| Compound | Space group | Functional | Result |
|---|---|---|---|
| RhNiLaAs2 | P4/nmm, no. 129 | r²SCAN | average QTAIM charge of La 1.58 e; average QTAIM charge of Ni -0.16 e; average QTAIM charge of Rh -0.40 e; average QTAIM charge of As -0.51 e |
| Sc3HfNi8 | R3m | r²SCAN | volume per atom 13.4 A^3/atom |
| GaYbCsS3 | Cmcm, no. 63 | r²SCAN+rVV10 | average QTAIM charge of Cs 0.82 e; average QTAIM charge of Yb 1.61 e; average QTAIM charge of Ga 1.14 e; average QTAIM charge of S -1.19 e |
| CsRbPdBr4 | Pmmm | HSE06 | calculated minimum direct band gap 2.72 eV; bandgap calculated with spin–orbit coupling (SOC) 2.62 eV; calculated lowest direct energy gap with spin–orbit effects 2.62 eV |
| C12H8MnN2Se3Sn | P-1, no. 2 | r²SCAN+rVV10 | occupation n_5s per Sn atom 1.2; occupied Sn 5s band center relative to the valence band maximum -8.34 eV; occupation n_5p per Sn atom 1.5; occupied Sn 5p band center relative to the valence band maximum -3.45 eV; occupation n_2p per C atom 2.6; occupied C 2p band center relative to the valence band maximum -6.11 eV |
| Ca2Cr2O7 | P-1 | r²SCAN+U | net magnetic moment μ 0.18 μ_B/atom |
| NiHfY | P4/nmm, no. 129 | r²SCAN | λ at the reflectance dip 520 nm; reflectivity at the dip wavelength 44 % |
| Pt5NiSc4 | C2/m, no. 12 | r²SCAN | density of states at the Fermi level 0.57 per eV per atom |
| C9H9Br3 | P-1, no. 2 | r²SCAN+rVV10 | shear modulus 5.5 GPa; Young's modulus (Y) 14.3 GPa; Poisson's ratio σ 0.31; crystal density 2.45 g/cm^3; bulk modulus (K) 12.2 GPa; universal anisotropic index 8.0 |
| C24H27N3O8SZn | P1, no. 1 | r²SCAN+rVV10 | shear modulus 7.9 GPa; Young's modulus (Y) 20.8 GPa; Poisson's ratio σ 0.32; crystal density 1.66 g/cm^3; bulk modulus (K) 14.8 GPa; universal anisotropic index 5.4 |
| Mg4YBa | F-43m, no. 216 | r²SCAN | principal component of the electric field gradient at the barium site 0.00 ×10²¹ V/m²; principal component of the electric field gradient at the yttrium site 0.00 ×10²¹ V/m²; principal component of the electric field gradient at the magnesium site 0.36 ×10²¹ V/m²; η of the EFG at Mg 0.00; abs(CQ) for Mg 1.75 MHz; maximum magnesium nuclear quadrupole resonance (NQR) frequency 0.524 MHz |
| GaPdNiLa | P-6m2, no. 187 | r²SCAN | E_f -0.66 eV/atom |
| Ta2FeMg2O8 | C2/c, no. 15 | r²SCAN+U | Fe local moment 3.44 Bohr magnetons |
| Al3CuPt2Zr3 | P-62m, no. 189 | r²SCAN | free-carrier plasma energy without interband screening 2.45 eV; lowest principal unscreened plasma frequency 1.43 eV; lowest plasmon energy ħω_pl 16.43 eV; −Re(ε)/Im(ε) at a wavelength of 633 nm 0.07; αs (opaque sample) 41 %; luminous transmittance T_lum for a 10 nm thin film 19 % |
| PaNa3I6Br2 | C2/m, no. 12 | r²SCAN+rVV10 | principal component of the electric field gradient at the protactinium site 6.25 ×10²¹ V/m²; η of the EFG at Pa 0.07; principal component of the electric field gradient at the bromine site -6.63 ×10²¹ V/m²; η of the EFG at Br 0.75; abs(CQ) for Br 49.5 MHz; maximum bromine nuclear quadrupole resonance (NQR) frequency 27.0 MHz |
| Au5Si | Cm, no. 8 | r²SCAN | total DOS at the Fermi energy calculated with SOC 0.26 per eV per atom |